When Al2GaScN4 (space group Pmm2) is calculated with vdW-DF2, the lowest zone-centre optic mode frequency (negative when imaginary) is 154.3 1/cm.
We ran HSE06 on SrPt5 (space group P6/mmm) (-1.2% biaxial strain in the (10-10) plane) and found that its calculated E_gap is 0.0 eV.
When Zr4Ga2CN (space group P-3m1) is calculated with PBEsol (remark: doubtful: the average over energy may be far from the value at the Fermi level itself, and can even change the other way), the density of states within about 0.2 eV of the Fermi energy is 0.341 states/eV per atom.
When Zr4C2SSe (space group P-6m2) is calculated with HSE06, the elastic modulus C33 is 330.6 GPa, the elastic modulus C44 is 143.2 GPa, the Hill-averaged Poisson ratio is 0.212, the longitudinal sound velocity vl (polycrystalline) is 7.097 km/s, the shear sound speed (polycrystalline) is 4.292 km/s and the ΘD (elastic) is 563.5 K.
When InYF4 (space group C2/c) is calculated with PBEsol, the highest phonon frequency at q = 0 for the cell used in the calculation is 527.0 1/cm.
When Li2RbCsS2 (space group P4mm) is calculated with SG4, the enthalpy of formation is -1.1 eV per atom.
When PbNa2Se2 (space group P-3m1) is calculated with PBEsol, the elastic modulus C13 is 26.77 GPa, the elastic modulus C33 is 47.64 GPa, the elastic modulus C44 is 22.22 GPa, the Hill-averaged Poisson ratio is 0.294, the longitudinal sound velocity vl (polycrystalline) is 3.391 km/s and the shear sound speed (polycrystalline) is 1.831 km/s.
When LaAuAl (space group C2/m) is calculated with HSE06, the calculated E_gap is 0.0 eV.